DFT results

We ran r²SCAN+rVV10 on Gd-doped zinc-blende Ga₀.₇₅Sc₀.₂₅N (8.33% of cations replaced) (unstressed, disorder represented by a single Ga₃₂Sc₁₂Gd₄N₄₈ quasirandom cell) and found that its effective coordination number of N is 3.8 and its average first-shell bond length of N is 2.001 angstrom. We ran r2SCAN on the Σ = 3 asymmetrical [11̄0] tilt boundary (774)/(558) in b.c.c. tantalum (remark: may depend on the cell's size) and found that its largest interstitial site radius, taken to the nearest atomic centre rather than the atom's surface is 2.08 angstrom.